Calculated properties

According to r2SCAN, GaGe<sub>2</sub>Sr (P-3m1, trigonal) has a mean atoms-in-molecules (AIM) basin volume for Sr of 20.0 Å^3, a mean atoms-in-molecules (AIM) basin volume for Ga of 18.9 Å^3 and a mean atoms-in-molecules (AIM) basin volume for Ge of 28.6 Å^3. At the r2SCAN+U+rVV10 level, Mn<sub>5</sub>O<sub>12</sub>Sn (C2/m, monoclinic) shows an O 2p PDOS per atom integrated over occupied states of 4.9 and a barycentre of the filled part of the O 2p band referenced to the valence band edge E<sub>v</sub> of -2.77 eV. At the r2SCAN level, FeIrO<sub>8</sub>Pb<sub>2</sub> (Cmmm, orthorhombic) shows a ρλ along the worst axis of 713 ×10⁻¹⁶ Ω m². At the r2SCAN+rVV10 level, AcK<sub>2</sub>NdTe<sub>4</sub> (P2/m, monoclinic) shows a splitting of the top two valence bands of 0.00 eV.